Simulation summary

Q: What does PET-OMat-S+D3(BJ) (machine-learned potential) give for a neutral Te vacancy (next to 4 Cd) in PbCd3Se2Te2 (Pm) (32-atom cell, from the pure elements)?
A: The defect formation energy is 2.34 eV.

Task: estimate the r2SCAN result for a neutral titanium-on-lanthanum antisite in triclinic LaYTiO5 (P1) (relative to the pure elements, supercell of 32 atoms) (remark: doubtful: the cell isn't fully relaxed).
Answer: defect formation energy 1.37 eV

Q: What does PBEsol give for a neutral titanium-site vacancy (site 1 of 3) in monoclinic MgTi5Ni6 (C2/m) (relative to the pure elements, supercell of 24 atoms)?
A: The defect formation energy is 0.92 eV.

Q: What does TM give for a neutral manganese-site vacancy in tetragonal ScMn4Al8 (I4/mmm) (relative to the pure elements, supercell of 26 atoms) (remark: doubtful: it includes the strain energy of another functional's geometry)?
A: The defect formation energy is 2.09 eV.

Q: What does r2SCAN+SOC give for a neutral indium-site vacancy in tetragonal Mg9In4 (I4/m) (39-atom supercell, Mg-rich conditions) (remark: doubtful: it includes the strain energy of another functional's geometry)?
A: The defect formation energy is 0.86 eV.

Task: estimate the BEEF-vdW result for a neutral Te vacancy (site 5 of 5) in Cd2Zn3Te5 (Cm) (30-atom cell, from the pure elements) (remark: doubtful: it includes the strain energy of another functional's geometry).
Answer: defect formation energy 1.74 eV

Task: estimate the r2SCAN result for a neutral P vacancy (9-fold site) in CrNiP (P-62m) (27-atom cell, from the pure elements) (remark: doubtful).
Answer: defect formation energy 3.12 eV

Q: What does SevenNet-l3i5+D3(BJ) (machine-learned potential) give for a neutral Sc-on-Y antisite in LaYSc2O6 (Pmn21) (40-atom cell, from the pure elements)?
A: The defect formation energy is 0.73 eV.

Task: estimate the mBEEF result for a neutral lithium-on-sodium antisite in triclinic NaLiMnS2 (P1) (relative to the pure elements, supercell of 30 atoms) (remark: doubtful: it includes the strain energy of another functional's geometry).
Answer: defect formation energy 0.04 eV

Task: estimate the r2SCAN result for a neutral Ca-on-Ga antisite (4-fold site) in CaAuZnGa2 (Imm2) (25-atom cell, from the pure elements).
Answer: defect formation energy 0.77 eV

Q: What does rev-vdW-DF2 give for a neutral platinum interstitial in orthorhombic Pt2B (Fddd) (24-atom supercell, B-rich conditions) (remark: doubtful: it includes the strain energy of another functional's geometry)?
A: The defect formation energy is 3.20 eV.

Q: What does SG4 give for a neutral sulfur-site vacancy (next to 1 Al, 1 Ga and 1 In) in monoclinic InGa2AlS6 (C2/c) (relative to the pure elements, supercell of 40 atoms) (remark: doubtful: it includes the strain energy of another functional's geometry)?
A: The defect formation energy is 2.07 eV.